Simulation summary

AlB2 in No. 141 by G₀W₀@r2SCAN → G0W0 quasiparticle lifetime of electrons 2 eV above the Fermi level 13.9 fs, electron IMFP at 2 eV (G0W0) 14.2 nm, electron IMFP at 5 eV (G0W0) 3.4 nm, G0W0 hole lifetime at 2 eV 10.1 fs, hole IMFP at 2 eV (G0W0) 9.9 nm
Ir2Al3 in No. 71 by G₀W₀@r2SCAN → G0W0 quasiparticle lifetime of electrons 2 eV above the Fermi level 10.3 fs, electron IMFP at 2 eV (G0W0) 6.4 nm, electron IMFP at 5 eV (G0W0) 2.8 nm, G0W0 hole lifetime at 2 eV 11.8 fs, hole IMFP at 2 eV (G0W0) 4.7 nm
CuAu-type MgIn by G₀W₀@r2SCAN → G0W0 quasiparticle lifetime of electrons 2 eV above the Fermi level 10.9 fs, electron IMFP at 2 eV (G0W0) 16.4 nm, electron IMFP at 5 eV (G0W0) 3.6 nm, G0W0 hole lifetime at 2 eV 9.0 fs, hole IMFP at 2 eV (G0W0) 11.7 nm
MoON in No. 59 by G₀W₀@r2SCAN → G0W0 quasiparticle lifetime of electrons 2 eV above the Fermi level 2.1 fs, electron IMFP at 2 eV (G0W0) 0.5 nm, electron IMFP at 5 eV (G0W0) 0.8 nm, G0W0 hole lifetime at 2 eV 9.0 fs, hole IMFP at 2 eV (G0W0) 2.1 nm
Bi2In2Te5 in No. 164 by G₀W₀@r2SCAN → G0W0 quasiparticle lifetime of electrons 2 eV above the Fermi level 6.1 fs, electron IMFP at 2 eV (G0W0) 2.4 nm, electron IMFP at 5 eV (G0W0) 1.3 nm, G0W0 hole lifetime at 2 eV 8.8 fs, hole IMFP at 2 eV (G0W0) 4.4 nm
Al2GeAs in No. 115 by G₀W₀@r2SCAN → G0W0 quasiparticle lifetime of electrons 2 eV above the Fermi level 22.1 fs, electron IMFP at 2 eV (G0W0) 12.2 nm, electron IMFP at 5 eV (G0W0) 2.2 nm, G0W0 hole lifetime at 2 eV 3.3 fs, hole IMFP at 2 eV (G0W0) 1.7 nm
TiNbS3 in No. 148, start: r²SCAN by G₀W₀@r2SCAN → G0W0 quasiparticle lifetime of electrons 2 eV above the Fermi level 2.3 fs, electron IMFP at 2 eV (G0W0) 0.3 nm, G0W0 hole lifetime at 2 eV 8.8 fs, hole IMFP at 2 eV (G0W0) 2.9 nm, electron IMFP at 5 eV (G0W0) 0.3 nm
Au2Bi3 in No. 194 by G₀W₀@r2SCAN → G0W0 quasiparticle lifetime of electrons 2 eV above the Fermi level 12.6 fs, electron IMFP at 2 eV (G0W0) 8.5 nm, electron IMFP at 5 eV (G0W0) 2.2 nm, G0W0 hole lifetime at 2 eV 9.5 fs, hole IMFP at 2 eV (G0W0) 6.3 nm